Cr₈Ta₃Ti [P3m1] by DFT-r2SCAN => calculated band gap including spin-orbit coupling 0.00 eV
Na4Tl3AgO8 [C2/m] by DFT-HSE06 => calculated band gap including spin-orbit coupling 2.04 eV
La4GeSb2Te [P2/m] by r2SCAN+rVV10 => calculated band gap including spin-orbit coupling 0.00 eV
NaCmNb₄O₁₂ [I4/mmm] by DFT-r2SCAN => calculated band gap including spin-orbit coupling 1.76 eV
PtNi₃La₂P₄ [P-4m2] by DFT-HSE06 => calculated band gap including spin-orbit coupling 0.00 eV
AuBaSb [I4₁md] by DFT-HSE06 => calculated band gap including spin-orbit coupling 0.00 eV
Pt₆Y₂B [Fm-3m] by DFT-r2SCAN => calculated band gap including spin-orbit coupling 0.00 eV
In₃IrSr [P2₁/m] by DFT-r2SCAN => calculated band gap including spin-orbit coupling 0.00 eV
In₂Au₂Ag₇ [C2/m] by DFT-r2SCAN => calculated band gap including spin-orbit coupling 0.00 eV
AgIr₄Sc₅ [P4/mmm] by DFT-r2SCAN => calculated band gap including spin-orbit coupling 0.00 eV
ZrRhIrIn [F-43m] by DFT-r2SCAN => calculated band gap including spin-orbit coupling 0.00 eV
yttrium monotelluride [P4/nmm] by DFT-HSE06 => calculated band gap including spin-orbit coupling 0.00 eV [experiment: YTe (Fm-3m): band gap = 0 eV (a metal, no gap)]
Ir₂EuLaB₂N₂ [P4mm] by DFT-r2SCAN => calculated band gap including spin-orbit coupling 0.00 eV
ScBa₃Te₅ [P6₃/mcm] by DFT-HSE06 => calculated band gap including spin-orbit coupling 0.00 eV
LaHfSe3 [C2/m] by r2SCAN+rVV10 => calculated band gap including spin-orbit coupling 0.00 eV
In₂PtPd₃Te₆ [P-3m1] by DFT-HSE06 => calculated band gap including spin-orbit coupling 0.00 eV
IrTaSi [Pnma] by DFT-r2SCAN => calculated band gap including spin-orbit coupling 0.00 eV
SnLaGe [Cmcm] by DFT-r2SCAN => calculated band gap including spin-orbit coupling 0.00 eV
barium arsenide [I-42d] by DFT-HSE06 => calculated band gap including spin-orbit coupling 0.51 eV
Pt2S3 [R-3m] by DFT-HSE06 => calculated band gap including spin-orbit coupling 0.00 eV
SnCuNb₂ [P4/mmm] by DFT-r2SCAN => calculated band gap including spin-orbit coupling 0.00 eV
MgAg3Au4 [I4/mmm] by DFT-r2SCAN => calculated band gap including spin-orbit coupling 0.00 eV
YPtGe [P-6m2] by DFT-r2SCAN => calculated band gap including spin-orbit coupling 0.00 eV
ordered LaSb₀.₈As₀.₂ [I4/mmm] by DFT-HSE06 => calculated band gap including spin-orbit coupling 0.00 eV
LiAc3Ru2O9 [P-3m1] by DFT-r2SCAN => calculated band gap including spin-orbit coupling 0.00 eV
Pd₄Ba₃Sb₄ [C2/m] by DFT-HSE06 => calculated band gap including spin-orbit coupling 0.00 eV
Yb5Si3C [P63/mcm] by DFT-r2SCAN => calculated band gap including spin-orbit coupling 0.00 eV
Pt₂Ni₂V [C2/c] by DFT-r2SCAN => calculated band gap including spin-orbit coupling 0.00 eV
WPd6Au [P4/mmm] by DFT-r2SCAN => calculated band gap including spin-orbit coupling 0.00 eV
Sn₄Pt₃RhLa₂ [P-4m2] by DFT-r2SCAN => calculated band gap including spin-orbit coupling 0.00 eV
Ag₂PtSc₃ [Cmmm] by DFT-r2SCAN => calculated band gap including spin-orbit coupling 0.00 eV
Sn₃PtPd₄La₂ [P-4m2] by DFT-r2SCAN => calculated band gap including spin-orbit coupling 0.00 eV